{"compound": "RbAuSe", "space_group": "Cmcm", "system": "under biaxial strain of +0.8% in the (100) plane", "method": "DFT (PBEsol)", "computed smallest direct gap [eV]": 1.923}
{"compound": "Mg3Al2N4", "space_group": "C2/c", "method": "revTPSS", "computed smallest direct gap [eV]": 2.854}
{"compound": "HfZr₂TiO₈", "space_group": "C222", "system": "under biaxial strain of -1% in the (001) plane", "method": "mBJ", "computed smallest direct gap [eV]": 3.990}
{"compound": "Rb₆BiAs", "space_group": "P4/mmm", "system": "pressure: 6 GPa", "method": "HSE06+D3(BJ)", "computed smallest direct gap [eV]": 1.617}
{"compound": "InGaSeTe", "space_group": "R3m", "method": "r²SCAN+D4", "computed smallest direct gap [eV]": 0.426}
{"compound": "Al₄P₃As", "space_group": "Amm2", "method": "WC", "computed smallest direct gap [eV]": 1.334}
{"compound": "Ge₂SbAlS₅", "system": "sheet, +0.8% equibiaxial in-plane strain", "method": "HSE06 hybrid DFT", "computed smallest direct gap [eV]": 1.035}
{"compound": "WMoO₆", "space_group": "Cmm2", "system": "relaxed from Cmm2 form 1", "method": "PBE0@PBE", "computed smallest direct gap [eV]": 3.326}
{"compound": "YIn₂GaN₄", "space_group": "Cm", "method": "HSE06@PBE", "computed smallest direct gap [eV]": 1.391}
{"compound": "rhombohedral BaTiO₃", "system": "ε_[0001] = -2%, uniaxial", "measured": "unstrained BaTiO3 (tetragonal, P4mm): smallest direct gap 3.05 eV (single crystal, 298 K, from k^2 extrapolation, optical absorption edge)", "method": "r2SCAN meta-GGA", "computed smallest direct gap [eV]": 3.345}
{"compound": "RbAlPBr", "space_group": "Cc", "method": "HSE06 hybrid DFT", "computed smallest direct gap [eV]": 2.903}
{"compound": "HfZrO₄", "space_group": "Pc", "method": "GW (G₀W₀@PBEsol)", "computed smallest direct gap [eV]": 5.866}